Simulation summary

- Pt$_2$Si [I4/mmm, no. 139]: r2SCAN (remark: doubtful: it includes the strain energy of another functional's geometry) ΔE$_f$ -0.8 eV/atom [experiment: formation enthalpy = -213 kJ/mol (298 K)]